DFT results

Crystal & Symmetry & Case & Method & Remark & Result \\
\hline
SrBiS$_2$Cl & C2/m & - & HSE06 & - & volume 29.7 Å³/atom \\
HgZn2CdSSe3 & Cm & - & r²SCAN & - & volume 24.9 Å³/atom \\
Sr$_6$ZrO$_8$ (strontium zirconium oxide) & Fm-3m & P = 8 GPa & DD-RSH-CAM & - & theoretical smallest direct gap 7.030 eV \\
Cs$_2$MoOF$_5$ & I4mm & - & LDA & - & largest spin moment on one atom 0.943 μB \\
Ga2CO & R-3m & on the lattice of Al2CO & MACE-MPA-0 (machine-learned potential) & without LO-TO splitting & highest zone-center phonon 599 cm-1 \\
HfNbO4 & I41md & - & PET-OMat-S (machine-learned potential) & - & bulk modulus 208 GPa \\
Cs3RbAu2P2 & Pm & -3% biaxial strain in the (001) plane & r2SCAN+SOC & - & theoretical smallest direct gap 0.919 eV \\
metallic silver & Fm-3m & -1.5% equibiaxial strain in (111) & PBEsol & - & resistivity times mean free path, ρλ (in the basal plane) 8.245 10⁻¹⁶ Ω m²; resistivity times mean free path, ρλ (along c) 8.405 10⁻¹⁶ Ω m²; mean in-plane stress, positive in tension -3.582 GPa \\
LiTiNO & Pmmn & - & PBEsol & - & hole mass (harmonic mean over directions) 0.368 m_e; shear modulus (Hill average) 111.7 GPa; Young's modulus (Hill average) 270.0 GPa; Poisson's ratio (Hill average) 0.208; longitudinal speed of sound in a polycrystal 8.790 km/s \\
intermetallic V$_2$Os$_3$ & I4/mmm & - & PET-OMat-S (machine-learned potential) & - & bulk modulus 278 GPa \\
Ti2Ru2NiCuAl2 & P-4m2 & - & PBEsol & - & formation energy -0.57 eV/atom \\
VCl3 & R-3c & - & PBEsol & - & density of states within about 0.4 eV of the Fermi level 0.603 states/eV per atom; spin polarisation near the Fermi level 99.93 %; largest spin moment on one atom 1.801 μB \\
MnSn & P6/mmm & - & HSE06 & - & theoretical band gap 0.00 eV \\
Ba$_2$SrO$_3$ (barium strontium oxide) & Cmcm & P = 6 GPa & r²SCAN & - & lowest optical phonon at the zone centre (negative if imaginary) 97.95 cm⁻¹; mean electronic relative permittivity 4.143; long-wavelength refractive index (mean over directions) 2.035 \\
HfTi$_2$GeO$_8$ & C2/m & - & TPSS & doubtful: it includes the strain energy of another functional's geometry & formation energy -2.80 eV/atom \\
Fe$_3$PdO (iron palladium oxide) & Pm-3m & - & PBEsol+DMFT & - & largest lasting moment of a d shell in the paramagnet 2.457 μB; largest instantaneous moment of a d shell 2.724 μB \\